Within SevenNet-l3i5 (machine-learned potential), cubic MgScCu₂ (space group Fm-3m) ((111) plane strained biaxially by -2%) (remark: without LO-TO splitting) is found to have a top zone-centre optical mode of 267 cm-1.
Within DFT (PBEsol), monoclinic Gd₂Si₂O₇ (gadolinium pyrosilicate) (space group C2/m) ((100) plane strained biaxially by +0.75%) is found to have a highest spin magnetic moment among all atomic sites of 6.862 μB, a ΔE vs. the undeformed cell of 0.791 meV atom⁻¹ and an average of the two in-plane principal stresses (tension taken as positive) of 1.268 GPa.
Within SevenNet-0 (machine-learned potential), hexagonal BaRh₃Ga₂ (space group P6/mmm) is found to have a compression modulus of 104 GPa.
Within hybrid DFT (HSE06), WTa3C4 (space group Amm2) is found to have a cell volume per atom of 14 Å^3/atom.